| Formula | Symmetry | Case | Functional | Result |
|---|---|---|---|---|
| gas-phase TS for Al(CH<sub>3</sub>)<sub>3</sub> + Si(OCH<sub>3</sub>)(OSiH<sub>3</sub>)<sub>3</sub> → Al(OSi(OSiH<sub>3</sub>)<sub>3</sub>)(CH<sub>3</sub>)<sub>2</sub> + C<sub>2</sub>H<sub>6</sub> | - | singlet path; second reactant: a molecular model of a methoxy group; surface modeled: silica | ωB97X-D3(BJ) | length of the forming C–C bond 2.42 Å; Mayer bond index of the incipient C–C bond 0.40 |
| gaseous C2H3⁻ | - | singlet, anion of: vinyl radical | ωB97X-D3(BJ) | d(C–C) 1.352 Å; shortest C–H bond distance 1.099 Å; maximum C–H bond length 1.116 Å |
| gaseous CH2FCH2⁻ | - | singlet, in loosely held pieces, anion of: 2-fluoroethyl radical | ωB97X-D3(BJ) | d(C–C) 1.331 Å; shortest C–H distance 1.088 Å; shortest C–F distance 2.871 Å |
| Ir | Fm-3m, cubic | pair of carbon interstitials, 108-site supercell | r2SCAN meta-GGA | C–C separation in the most stable configuration found 4.71 Å |